DFT results

Compound, System, Method, Remark, Result
GaN(10-10) passivated with one NH2 group on every outermost Ga and one H atom on every outermost N, "band of the symmetric C-H stretch of CH3 bonded to Si (3 modes per cell) at the reacting site after the step N-H* + SiMe3(NMe2) → N-SiMe3* + HNMe2, 1.0 nm² surface cell", r2SCAN+rVV10, the product may have lower forms, mean bond distance of the stretching bonds 1.095 Å; longitudinal Cartesian force constant between the bonded atoms 29.9 eV/Å²
bare tungsten (110) substrate, "band of the Hf-Cl stretch of Cl bonded to Hf and W (one mode per cell) at the reacting site after the step HfCl4 → HfCl3* + Cl*, 1.1 nm² surface cell", GGA-PBEsol, the product may have lower forms, mean bond distance of the stretching bonds 2.417 Å
bare ruthenium (0001) substrate, "band of the symmetric Pt-C stretch of CH3 bonded to Pt (one mode per cell) at the reacting site after the step Pt(MeCp)Me3 → C9H15Pt* + H* (Pt(MeCp)Me3 dissociates at a C-H bond of the ring's methyl), 1.0 nm² surface cell", GGA-PBEsol, the product may have lower forms, mean bond distance of the stretching bonds 2.033 Å
amorphous SiO2 with a surface OH density of 4.1 nm⁻², "band of the antisymmetric Si-O stretch of O bonded to two Si (one mode per cell) at the reacting site after the step O-H* + SiH3(NiPr2) → O-SiH3* + HNiPr2, 1.5 nm² surface cell", GGA-PBEsol, "one small patch, and a learned potential made the glass; the product may have lower forms", mean bond distance of the stretching bonds 1.629 Å
hydroxylated (0001) surface of α-Al2O3 at a bridging OH coverage of 15.3 nm⁻², "band of the O-H stretch of hydrogen-bonded OH bonded to two Al (the higher in wavenumber of 2 such; 2 modes per cell) at the reacting site after the step O-H* + MoOCl4 → O-MoOCl3* + HCl, 1.4 nm² surface cell", GGA-PBEsol, the product may have lower forms, mean bond distance of the stretching bonds 0.979 Å
amorphous InGaZnO4 with a surface OH density of 6.9 nm⁻², "band of the Hf-O stretch of O bonded to Hf and two Zn (mixed with the symmetric Zn-O stretch of O bonded to Hf and two Zn; one mode per cell) at the reacting site before the step O-HfCl3* + H2O → O-HfCl2(OH)* + HCl (earlier: HfCl4 binds at O-H and loses Cl as HCl), 1.2 nm² surface cell", r2SCAN+rVV10, "one small patch, and a learned potential made the glass; other bonds also changed, which the equation doesn't show", mean bond distance of the stretching bonds 1.923 Å; longitudinal Cartesian force constant between the bonded atoms 20.8 eV/Å²; participation of the named motion in the band 73 %
hydroxylated (0001) face of La2O3 in the hexagonal phase with an areal density of 10.0 OH per nm², "band of the O-H stretch of OH bonded to three La (2 modes per cell) at the reacting site before the step O-H* + SiMe3(NMe2) → O-SiMe3* + HNMe2, 1.2 nm² surface cell", rev-vdW-DF2, one of several forms of this termination, mean bond distance of the stretching bonds 0.972 Å
bare molybdenum (110) substrate, "band of the symmetric W-C stretch of C bonded to O and W (mixed with the skeletal bend at C bonded to O and W; one mode per cell) at the reacting site after the step W(CO)6 → W(CO)5* + CO*, 1.1 nm² surface cell", GGA-PBEsol, the product may have lower forms, mean bond distance of the stretching bonds 2.023 Å
bare rhodium (111) substrate, "band of the Co-C stretch of C bonded to Co, O and three Rh (mixed with the skeletal bend at Rh bonded to C, O and 9 Rh; the lower in wavenumber of 2 such; one mode per cell) at the reacting site after the step CoCp(CO)2 → Co(C5H5)(CO)* + CO*, 1.0 nm² surface cell", r2SCAN+rVV10, the product may have lower forms, mean bond distance of the stretching bonds 1.824 Å; longitudinal Cartesian force constant between the bonded atoms 8.3 eV/Å²; participation of the named motion in the band 21 %
H/Si(100)-(2×1) at 1 ML coverage (one H on each dimerized Si), "band of the antisymmetric Si-C stretch of CH3 bonded to Si (mixed with the rock of CH3 bonded to Si; one mode per cell) at the reacting site after the step Si-H* + SiMe3Cl → Si-SiMe3* + HCl, 1.2 nm² surface cell", GGA-PBEsol, the product may have lower forms, mean bond distance of the stretching bonds 1.878 Å
AlN(10-10) passivated with one NH2 group on every outermost Al and one H atom on every outermost N, "band of the free N-H stretch of hydrogen-bonded NH2 bonded to Al (one mode per cell) at the reacting site before the step N-H* + N-Hf(NH2)3* → (N)2Hf(NH2)2* + NH3 (earlier: HfCl4 binds at N-H and loses Cl as HCl, then NH3 replaces the grafted group's Cl with NH2, releasing HCl (three times)), 0.9 nm² surface cell", GGA-PBEsol, another conformer than in r2SCAN+rVV10, mean bond distance of the stretching bonds 1.020 Å
bare germanium (001) surface with a 2×1 reconstruction, "band of the symmetric C-H stretch of CH3 bonded to Si (one mode per cell) at the reacting site after the step SiH3CH3(g) → SiH2CH3* + H* (at the two atoms of one dimer (bare Ge and bare Ge)), 2.6 nm² surface cell", GGA-PBEsol, the product may have lower forms, mean bond distance of the stretching bonds 1.103 Å
bare iridium (111) substrate, "band of the Ir-C stretch of CH2 bonded to C and Ir (one mode per cell) at the reacting site after the step ZnEt2 → ZnEt* + Et*, 1.0 nm² surface cell", rev-vdW-DF2, the product may have lower forms, mean bond distance of the stretching bonds 2.139 Å
bare copper (100) substrate, "band of the C-H stretch of CH3 bonded to N (2 modes per cell) at the reacting site after the step SiMe3(NMe2) → SiMe3* + NMe2*, 1.0 nm² surface cell", r2SCAN+rVV10, the product may have lower forms, mean bond distance of the stretching bonds 1.101 Å; longitudinal Cartesian force constant between the bonded atoms 27.2 eV/Å²
hydroxylated m-ZrO2(001) (7.5 μ-OH per nm²), "band of the O-H stretch of OH bonded to Hf and two Zr (one mode per cell) at the reacting site after the step O-H* + HfCl4 → O-HfCl3* + HCl, 1.1 nm² surface cell", GGA-PBEsol, the product may have lower forms, mean bond distance of the stretching bonds 0.978 Å
hydroxylated m-HfO2(001) (7.6 μ-OH per nm²), "band of the antisymmetric Si-C stretch of CH3 bonded to Si (mixed with the rock of CH3 bonded to Si; 2 modes per cell) at the reacting site after the step O-H* + SiMe3(NMe2) → O-SiMe3* + HNMe2, 1.1 nm² surface cell", GGA-PBEsol, the product may have lower forms, mean bond distance of the stretching bonds 1.872 Å
"Si0.5Ge0.5(100), with OH on each dimer's Si and H on its Ge, on alternate sides of the row", "band of the antisymmetric Si-C stretch of CH3 bonded to Si (mixed with the rock of CH3 bonded to Si; 2 modes per cell) at the reacting site after the step O-H* + SiMe3(NMe2) → O-SiMe3* + HNMe2, 1.2 nm² cell", rev-vdW-DF2, one random arrangement of the alloy; the product may have lower forms, mean bond distance of the stretching bonds 1.873 Å
β-Si3N4(0001) with 6.0 NH2 and 6.0 NH per nm², "band of the Si-N stretch of NH2 bonded to Si (one mode per cell) at the reacting site after the step N-H* + SiMe3Cl → N-SiMe2Cl* + CH4, 1.5 nm² cell", rev-vdW-DF2, the product may have lower forms, mean bond distance of the stretching bonds 1.736 Å
"TiN(111), with a full layer of NH in the places of the next N", "band of the Mo-Cl stretch of Cl bonded to Mo (mixed with the antisymmetric Ti-N stretch of N bonded to Mo and three Ti; one mode per cell) at the reacting site after the step N-H* + MoO2Cl2 → N-MoO2Cl* + HCl, 0.9 nm² cell", r2SCAN+rVV10, an idealized termination; the product may have lower forms, mean bond distance of the stretching bonds 2.313 Å; longitudinal Cartesian force constant between the bonded atoms 12.5 eV/Å²; participation of the named motion in the band 56 %
bare (110) surface of InP, "band of the symmetric Mo-O stretch of O bonded to In and Mo (one mode per cell) at the reacting site after the step MoO2Cl2 → MoO2Cl* + Cl*, 1.5 nm² surface cell", rev-vdW-DF2, the product may have lower forms, mean bond distance of the stretching bonds 1.734 Å
bare aluminum (111) substrate, "band of the antisymmetric C-H stretch of CH3 bonded to C (4 modes per cell) at the reacting site after the step Ru(dmbd)(CO)3 → Ru(dmbd)(CO)2* + CO* (dmbd = 2,3-dimethylbutadiene), 1.1 nm² surface cell", r2SCAN+rVV10, the product may have lower forms, mean bond distance of the stretching bonds 1.093 Å; longitudinal Cartesian force constant between the bonded atoms 29.8 eV/Å²